First-principles data

orthorhombic KBi3O4Br2 (space group Amm2) by HSE06 => computed energy gap 3.28 eV
Ca2BiInO6 (space group R-3) by HSE06 => computed energy gap 2.40 eV
PtCuZn (space group Imm2) by r2SCAN => computed energy gap 0.00 eV
monoclinic Li2SrNpF8 (space group C2) by HSE06 => computed energy gap 4.06 eV
tetragonal SrMnPF (space group P4/nmm) by HSE06 => computed energy gap 1.91 eV
triclinic C7H12ClCuN5O6 (space group P-1) by HSE06 => computed energy gap 3.24 eV
orthorhombic Ce2UN3 (space group Immm) by HSE06 => computed energy gap 0.00 eV
tetragonal BaSrRh2N2 (space group P-4m2) by HSE06 => computed energy gap 0.00 eV
monoclinic Sr2V(PO4)3 (space group C2/c) by r2SCAN => computed energy gap 1.24 eV
tetragonal Sr2Ta2O5N (space group P4/mmm) by r2SCAN => computed energy gap 0.00 eV
Ba(OH)Br·4H2O (space group P-1) by HSE06 => computed energy gap 5.67 eV
tetragonal Pd3PtS4 (space group P42/m) by HSE06 => computed energy gap 0.87 eV